Fe5CoPt4 (Pmmm) / GGA-PBEsol / length of lattice vector a: 2.667 Å / length of lattice vector b: 3.654 Å / c-axis length: 13.28 Å / theoretical density: 14.35 g/cm3 / average nearest-neighbour interatomic distance: 2.560 Å / shortest nearest-neighbor distance: 2.378 Å
CdHg3Se4 (I-42m), Bi substituting for Se, 1 in 16 / r²SCAN / length of lattice vector a: 6.173 Å / c-axis length: 12.55 Å / average bond length at the dopant site (4 nearest neighbors): 2.836 Å / atomic volume change ΔΩ/Ω0: 1.562 %